Calculated properties

Ba2Ga7Al [P-4m2] / r²SCAN / Im ε_inter at ħω = 0.5 eV: 40 / Im ε_inter at ħω = 0.75 eV: 34 / Im ε_inter at ħω = 1 eV: 22 / Im ε_inter at ħω = 1.25 eV: 24 / Im ε_inter at ħω = 1.5 eV: 26 / Im ε_inter at ħω = 2 eV: 29
Y4RhSb [P2_1/m] / r²SCAN / Im ε_inter at ħω = 0.5 eV: 51 / Im ε_inter at ħω = 0.75 eV: 37 / Im ε_inter at ħω = 1 eV: 30 / Im ε_inter at ħω = 1.25 eV: 24 / Im ε_inter at ħω = 1.5 eV: 16 / Im ε_inter at ħω = 2 eV: 13
Ca2Au2ZnIn3 [Cm] / r²SCAN / Im ε_inter at ħω = 3 eV: 14 / Im ε_inter at ħω = 5 eV: 4.1
Sr5Si3 [I4/mcm] / r²SCAN / Im ε_inter at ħω = 0.5 eV: 5.2 / Im ε_inter at ħω = 0.75 eV: 4.5 / Im ε_inter at ħω = 1 eV: 5.6 / Im ε_inter at ħω = 1.25 eV: 7.5 / Im ε_inter at ħω = 1.5 eV: 12 / Im ε_inter at ħω = 2 eV: 13
BaPdSb3 [Cmcm] / r2SCAN+rVV10 / Im ε_inter at ħω = 3 eV: 12 / Im ε_inter at ħω = 5 eV: 7.1
Sc3TiTa3N8 [R-3m] / r²SCAN / Im ε_inter at ħω = 3 eV: 8.3 / Im ε_inter at ħω = 5 eV: 5.4
BaRh2In2 [Fddd] / r²SCAN / Im ε_inter at ħω = 3 eV: 9.5 / Im ε_inter at ħω = 5 eV: 5.5
MgPd8P2 [C2/m] / r²SCAN / Im ε_inter at ħω = 0.5 eV: 78 / Im ε_inter at ħω = 0.75 eV: 53 / Im ε_inter at ħω = 1 eV: 37 / Im ε_inter at ħω = 1.25 eV: 25 / Im ε_inter at ħω = 1.5 eV: 22 / Im ε_inter at ħω = 2 eV: 16
YPt3Al9 [R32] / r²SCAN / Im ε_inter at ħω = 0.5 eV: 18 / Im ε_inter at ħω = 0.75 eV: 15 / Im ε_inter at ħω = 1 eV: 11 / Im ε_inter at ħω = 1.25 eV: 12 / Im ε_inter at ħω = 1.5 eV: 14 / Im ε_inter at ħω = 2 eV: 20
V2FePt [P4/mmm] / r²SCAN / Im ε_inter at ħω = 0.5 eV: 97 / Im ε_inter at ħω = 0.75 eV: 64 / Im ε_inter at ħω = 1 eV: 42 / Im ε_inter at ħω = 1.25 eV: 39 / Im ε_inter at ħω = 1.5 eV: 39 / Im ε_inter at ħω = 2 eV: 33
Pd8Pt2Sn [C2/m] / r²SCAN / Im ε_inter at ħω = 3 eV: 10 / Im ε_inter at ħω = 5 eV: 4.9
V2Co3Si [P63/mmc] / r²SCAN / Im ε_inter at ħω = 0.5 eV: 70 / Im ε_inter at ħω = 0.75 eV: 45 / Im ε_inter at ħω = 1 eV: 45 / Im ε_inter at ħω = 1.25 eV: 39 / Im ε_inter at ħω = 1.5 eV: 34 / Im ε_inter at ħω = 2 eV: 28